compound  space group  case  theory  remark  result
amorphous In-Ga-Zn-O (In:Ga:Zn = 10:1:1)  -  In atom (bonded to 6 O at 2.12 to 2.21 Å), defect-free, quenched sample 3  LAK on r2SCAN geometries  such values missed their lab check, which had only other elements; a learned potential made the glass  ¹¹⁵In quadrupole coupling C_Q (eQV_zz/h) 72 MHz
N on O's site in amorphous In-Ga oxide (In:Ga = 3:1)  -  mean over sites  DFT-HSE06  a learned potential made the glass; not checked against measurements, and a related check on crystals missed; a single hole may be bound too weakly  charge-state transition level (+/0) under the CBM 0.27 eV; charge-state transition level (0/−) under the CBM 0.65 eV; charge-state transition level (+/0) referenced to the VBM 2.01 eV; charge-state transition level (0/−) referenced to the VBM 1.63 eV
vacuum-separated Hf0.5Zr0.5O2 (110) slab containing 8 cation layers and constructed from the monoclinic structure (space group P21/c)  -  Hf and Zr in alternate planes, with 4 H2O taken up on each face per 38 Å² cell  r2SCAN+rVV10  not checked against measurements  energy with respect to the bulk monoclinic (P21/c) phase and isolated H2O at 0 K -192.6 meV per cation; bulk energy of the parent phase with respect to monoclinic P21/c bulk 0.4 meV per cation
splitting of surface-bound SiH3N(C(CH3)(NCH3))(CH3) into surface-bound SiH2N(C(CH3)(NCH3))(CH3) and one hydrogen adatom on the (111) face of iridium  -  -  optB88-vdW//rev-vdW-DF2  the same calculation in rev-vdW-DF2 missed its lab check; it probably has a faster way to split; no saddle, as the path falls straight to the products; a reactant or product has no intact minimum; further bonds break past the saddle  apparent activation energy along the proposed path, relative to the reactant in the gas phase -3.26 eV
hydrogenated amorphous silicon nitride (SiN:H) with 20% H (modelled as Si44N62H26)  -  reaction Si-N + H2 → Si-H + H-N of one molecule with one Si-N bond, lowest found in a search over such bonds  r2SCAN+rVV10  barely checked against measurements; the glass is a bond-switching model; probably about 0.2 eV too low, to judge by coupled cluster on molecules; the attacked bond doesn't fully break  ΔE‡ (relative to the separated gas molecule and glass) 1.22 eV
cyclo[C(CH2CH3)CH2CHCHCHCH] adsorbed on Ru(10-15)  -  -  rev-vdW-DF2  this method missed its lab check  ΔE_form (ref. CH4(g) and H2(g)) 4.68 eV
reduced-density amorphous InGaZnO4 (ρ = 4.75 g cm⁻³)  -  H atom (of a hydroxyl; nearest O at 0.968 and 2.80 Å; its O has Zn at 2.00 Å (which has 3 O), Zn at 2.04 Å (5 O)) at interstitial H (charge -1; as a hydroxyl; nearest metals Zn at 2.5 Å, Zn at 2.5 Å, Zn at 3.2 Å, Ga at 3.6 Å and In at 3.6 Å)  HSE06 on r2SCAN geometries  such values missed their lab check, which had only other elements; a learned potential made the glass; metals trap two of the electrons, and in HSE06 such forms are almost never as stable as charge +1  C_Q(²H) 0.303 MHz; quadrupolar asymmetry parameter η_Q 0.03
asymmetric 43.1° grain boundary (3 -15 5)/(13 -9 3) (Σ37) in CsCl-type NiAl  -  -  DFT-r2SCAN  -  largest-hole radius (distance to nearest atomic nucleus) 2.09 Å
Mo2N  I41/amd  free-standing 0.79 nm thick (001) film, 12 atomic layers  PBEsol + non-self-consistent spin-orbit coupling on rescaled r2SCAN geometries  -  density of states at the Fermi level 0.451 states/(eV atom)
zinc blende gallium arsenide  F-43m  arsenic–gallium divacancy (V_As–V_Ga), charge +1, spin 1/2, about Cs symmetry  DFT-HSE06  sensitive to the k-mesh  sum of As atomic spin populations 0.87 electrons; sum of Ga atomic spin populations 0.13 electrons
the gas-phase ion-pair formation e⁻ + RuI → Ru⁺ + I⁻ + e⁻  -  -  B2GP-PLYP-D3(BJ)//ωB97X-D3(BJ)  not checked against measurements; includes a large, rough spin-orbit shift; an atom's spin-orbit lowering may be too small  0 K thermochemical limit for the reaction 6.85 eV
hydroxylated monoclinic HfO2(-111) (2.3 terminal OH and 2.3 bridging OH per nm²) with adsorbed SF6  -  coverage 0.76 per nm², intact  r2SCAN+rVV10  -  E_def(surface) 0.01 eV; ΔE_def of the adsorbate 0.02 eV; adsorbate-surface interaction energy E_int at the adsorbed geometry -0.48 eV; nonlocal dispersion component of E_ads -0.29 eV
gas-phase electron-impact dissociative ionization AlH2(OH) + e⁻ → H⁺ + AlH(OH) + 2e⁻  -  -  PBE0-D3(BJ)//ωB97X-D3(BJ)  not checked against measurements  0 K thermochemical limit for the reaction 17.01 eV
wurtzite AlN with Zn on 6.25% of the cation sites and W on 2.08% of the cation sites  -  stress-free, one quasi-random Al44Zn3WN48 cell  r2SCAN+rVV10  this method missed its lab check  electromechanical coupling coefficient k_t² 7.0 %
clean (110) surface of RuAl  -  O atom (bonded to N) of intact adsorbed NO, coverage 1.00 per nm²  PBEsol ΔSCF on r2SCAN+rVV10 geometries  its lab check passed, but had no case like this; at best metastable, as a reacted form is lower  binding energy E_b of the oxygen 1s level with respect to the Fermi energy after calibration to one experimental line 532.35 eV
free pair of neutral silicon and argon atoms  -  lowest electronic state found  scalar-relativistic r2SCAN  -  energy of the next electron configuration found above the lowest at 0.15 Å separation 0.04 eV; energy of the next electron configuration found above the lowest at 0.4 Å separation 0.72 eV; energy of the next electron configuration found above the lowest at 0.45 Å separation 0.68 eV; energy of the next electron configuration found above the lowest at 0.5 Å separation 0.99 eV; energy of the next electron configuration found above the lowest at 0.6 Å separation 0.85 eV; energy of the next electron configuration found above the lowest at 0.7 Å separation 0.73 eV
reaction N2* → 2 N* on Si-terminated CoSi2(111) precovered with 16.1 Si per nm²  -  1.12 nm² cell  optB88-vdW//rev-vdW-DF2  the same calculation in rev-vdW-DF2 missed its lab check on clean surfaces' barriers; the surface itself rearranges; the products may have a lower form, or attract  activation energy of the reverse reaction from the separately adsorbed products 1.27 eV
amorphous SiO2 with 4.1 OH per nm²  -  bis(ethylcyclopentadienyl)ruthenium adsorbed on a full inhibitor layer of (3-aminopropyl)triethoxysilane (bound by APTES + H* → SiC7H18NO2* + C2H6O; 1.4 per nm²), less one molecule per cell,, 1.45 nm² cell  transition-state theory on rev-vdW-DF2//r2SCAN+rVV10  not checked against measurements; one patch of a glass that a learned potential made; the slab has a lower form; with estimated vibrations  Arrhenius desorption activation energy of the intact molecule at 250 °C 0.97 eV; base-10 logarithm of the rate constant for desorption of the intact molecule in s⁻¹ at 150 °C 6.7; base-10 logarithm of the rate constant for desorption of the intact molecule in s⁻¹ at 250 °C 8.9; base-10 logarithm of the rate constant for desorption of the intact molecule in s⁻¹ at 350 °C 10.4
amorphous TiO2 with 4.1 OH per nm², carrying the product of O-H* + MoF6 → O-MoF5* + HF (with that O pulled off the surface in the product's settled form)  -  reaction MoOF5* + H2 → MoHOF4* + HF, 1.46 nm² cell  optB88-vdW//r2SCAN+rVV10  not checked against measurements; one patch of a glass that a learned potential made; the adsorbed and transition states count from slightly different forms of the surface; the precursor's own reaction is doubtful; the reference surface relaxed to a lower form; the surface rearranged as it relaxed  activation barrier from the adsorbed state 1.52 eV
bare molybdenum(110)  -  aniline adsorbed, 1.12 nm² cell  optB88-vdW//r2SCAN+rVV10  not checked against measurements  molecular ΔE_ads (negative for binding) -2.94 eV
Nb-O bond breaking by HF(aq) in Nb2O5 modeled as a NbO(OH)2-ONbO(OH)2 cluster  -  3 further explicit waters, etchant at 1 mol/L, a path on which the metal first binds the new group  ωB97M-V/SMD//B3LYP-D4  this method missed its lab check; a lower path may exist; the metal has fewer neighbors than in many solids, so may react far more easily than its film; the metal may hold too few waters; ωB97M-V's barriers on metals are below measured ones; forms with a further bridge, which can be much lower, were left out  gas-phase electronic component of the free-energy barrier at 25 °C 59.2 kJ/mol; continuum solvation contribution to ΔG‡ at 25 °C 24.7 kJ/mol; ZPE contribution to ΔG‡ at 25 °C -9.2 kJ/mol; thermal correction to ΔH‡ at 25 °C (ZPE not included) -0.3 kJ/mol; -TΔS term in the Gibbs free energy barrier at 25 °C 0.1 kJ/mol
gas-phase dissociative electron attachment e⁻ + SiMe2(NEtMe) → SiMe(NEtMe) + CH3⁻  -  -  r2SCAN-D4//ωB97X-D3(BJ)  not checked against measurements  0 K thermochemical limit for the reaction 2.25 eV
TaNiP  Pnma  r2SCAN structure, axes b < a < c  DFT-PBEsol  -  ρλ along the a axis at constant λ 39.6 ×10⁻¹⁶ Ω m²; ρλ along the b axis at constant λ 42.6 ×10⁻¹⁶ Ω m²; resistivity–mean free path product for transport along c, constant-λ approximation 38.8 ×10⁻¹⁶ Ω m²; ρ×λ figure of merit (constant mean free path, from the isotropic average of the conductivity tensor) 40.3 ×10⁻¹⁶ Ω m²
polar orthorhombic ZrO2 (space group Pca2_1) with compensating V_O on 1.56% of O sites and Al on 6.25% of cation sites, the dopants filling adjacent cation planes normal to the b axis in turn  -  stress-free, Zr30Al2O63 cell, single domain, axis 1 the long one and 3 along the polarization as counted from fluorite  r2SCAN+rVV10  -  frozen-ion piezoelectric stress coefficient e33 0.57 C/m2; internal-strain part of the piezoelectric stress constant e33 -2.40 C/m2; elastic stiffness coefficient C33, clamped-ion contribution 433 GPa
surface reaction SiH2OC(CH3)(CHC(CH3)(O))(ads) → SiHOC(CH3)(CHC(CH3)(O))(ads) + H(ads) on IrSi(011) with Si termination (b < a < c setting)  -  -  harmonic transition-state theory on optB88-vdW//rev-vdW-DF2  the same calculation in rev-vdW-DF2 missed its lab check on barriers  log10 of the forward rate coefficient in s⁻¹ at 200 °C 11.8; log10 of the forward rate coefficient in s⁻¹ at 300 °C 12.0; log10 of the forward rate coefficient in s⁻¹ at 400 °C 12.2; 300 °C reverse rate constant per site at unit coverages, log10(k/s⁻¹) 10.4
aqueous-phase Si–N bond breaking by H3PO4 in silicon nitride modeled by the Si(NH2)2F-NHSiH3 cluster  -  2 further explicit waters, etchant at 1 mol/L, associative path  LC-ωPBE-D3(BJ)/SMD//B3LYP-D4  this method missed its lab check; probably overstates the barrier, as another protonated group would leave first; ωB97M-V's Si-N barriers are far below those from measured etch rates  activation free energy at 25 °C (largest rise from the reactants or any earlier minimum) 26.2 kJ/mol; log₁₀(k_TST/s⁻¹) per bond (25 °C, [etchant] = 1 M) 8.2
gaseous SiMe(NCO)  -  name: (isocyanato)(methyl)silicon  ωB97X-D3(BJ)  -  Si Hirshfeld charge 0.31 e; Hirshfeld fragment charge of the CH3 ligand -0.09 e; Hirshfeld charge on the isocyanato ligand -0.21 e
SiHF3_ad → SiF3_ad + H_ad on δ-Ni2Si (100) (Ni-terminated, axes b < a < c)  -  -  RPBE//rev-vdW-DF2  it probably has a faster way to split  forward barrier E_a,fwd, referenced to the adsorbed reactant 0.00 eV; E_TS relative to the gas-phase reactant -0.42 eV
Ti_2/ML-WSe2 (ML = monolayer)  -  unreacted with the surface  DFT-PBEsol  the same calculation in r2SCAN+rVV10 missed its lab check  energy of the heaped or upright form less the flat-lying form 1.21 eV
wurtzite aluminum nitride  -  Ca replacing Al (Ca_Al), net spin 2 μB at charge +1 and 1 μB at charge 0  DD-r2SCAN  such values missed their lab check  E_em for electron capture at q = +1 (vertical, if radiative) 4.79 eV; E_opt (vertical), electron photoionization to the conduction band from charge 0 6.46 eV; vertical emission energy for radiative hole capture at charge state 0 0.18 eV; vertical hole photoionization energy of the defect in charge state +1 1.86 eV
amorphous In-Ga-Zn-O (In:Ga:Zn = 3:2:1)  -  Zn atom (bonded to 5 O at 2.01 to 2.18 Å), defect-free, quenched sample 2  LAK on r2SCAN geometries  such values missed their lab check; a learned potential made the glass  zinc-67 quadrupolar coupling C_Q 17.6 MHz
β-Si3N4  P63/m  interstitial As, in the lowest form on its migration path  DFT-HSE06  not checked against measurements  minimum principal component of the elastic dipole tensor, charge state -1, Fermi level at the valence band maximum (positive for expansion) 7.0 eV; intermediate principal value of the elastic dipole tensor (positive = expansive) for charge state -1, Fermi level at the VBM 9.0 eV; largest principal value of the elastic dipole tensor in charge state -1 with the Fermi level at the VBM (positive for lattice expansion) 11.1 eV